Calculated properties

With hybrid DFT (HSE06), we obtain for ordered Mg0.6Hg0.2Zn0.2S (R3m, No. 160) ((11-20) plane strained biaxially by +1%) a calculated band gap of 2.18 eV.

With DFT (r2SCAN), we obtain for ClCs2CuI5Mn (Fmm2, No. 42) (120° spin-spiral state) a calculated band gap of 0.45 eV.

With HSE12s, we obtain for Ba2Mo2NO5 (P4/mmm, No. 123) a calculated band gap of 0.00 eV.

Calculations on Al2Ga2Sc (I4/mmm, No. 139) with r²SCAN-L yield a calculated band gap of 0.00 eV.

With DFT (r2SCAN), we obtain for CoFe6Ni (Cmmm, No. 65) (strained +6.75% in shear between [010] and [100]) a calculated band gap of 0.00 eV.

With rVV10, we obtain for Ag3NiPt2 (C2/m, No. 12) (keeping the Pt2NiCu3 lattice) a calculated band gap of 0.00 eV.

With mBJ, we obtain for BiCl6InK2 (R3, No. 146) a calculated band gap of 3.04 eV.

With PBEsol+D3(BJ), we obtain for AgInS (Ima2, No. 46) a calculated band gap of 0.00 eV.

With DFT (LDA), we obtain for ordered PbCd2S0.5Se2.5 (P3m1, No. 156) a calculated band gap of 0.61 eV.

With BEEF-vdW, we obtain for Gd3InO (Pm-3m, No. 221) a calculated band gap of 0.00 eV.

With DFT (r2SCAN), we obtain for HfSnO4 (C2/m) a calculated band gap of 3.79 eV.

Calculations on CrSe4Te2W2 (P3m1, No. 156) with hybrid DFT (HSE06) yield a calculated band gap of 1.20 eV.

With DFT (PBEsol), we obtain for MgHg4Se2Te3 (I-4m2) a calculated band gap of 0.00 eV.

Calculations on NbCrN (P4/nmm) (+1% uniaxial strain along [110], other dimensions held) with PBEsol+DMFT yield a calculated band gap of 0.00 eV.

With hybrid DFT (HSE06), we obtain for AgCu2I4 (P-42m, No. 111) ((110) plane strained biaxially by -1%) a calculated band gap of 0.00 eV.

With PBEsol+DMFT, we obtain for CoFe3Si4 (R3, No. 146) ((0001)-plane biaxial strain: +3.6%, cell clamped out of plane) a calculated band gap of 0.00 eV.

Calculations on Pt2SnTe10V2 (Cm, No. 8) with BEEF-vdW yield a calculated band gap of 0.00 eV.

Calculations on ClFH8P2 (F-43m, No. 216) with DFT (PBEsol) yield a calculated band gap of 4.68 eV.

Calculations on ordered PdTe0.5Se0.5S (P1, No. 1) ((001) plane strained biaxially by -0.5%) with hybrid DFT (HSE06) yield a calculated band gap of 1.28 eV.

Experimentally, Mg0.5Zn0.5O (alloy) has a band gap of 4.5 eV (film, metastable solid solution). Calculations on ordered Mg0.5Zn0.5O (C2/m, No. 12) (under 8 GPa pressure) with hybrid DFT (HSE06) yield a calculated band gap of 4.20 eV.

Calculations on Sc3Si2Sn3 (P-62m, No. 189) with MGGAC yield a calculated band gap of 0.00 eV.

Calculations on C12H8N2Te4 (P-1) (+1% biaxial strain in the (001) plane) with HSE06+D3(BJ) yield a calculated band gap of 0.00 eV.

With DFT (PBEsol), we obtain for CaMgO4 (P2_1/c, No. 14) (67% unlike-species pairs, P-1 ordering) a calculated band gap of 3.42 eV.

Calculations on Ge2O3 (R-3, No. 148) with EV93 yield a calculated band gap of 3.29 eV.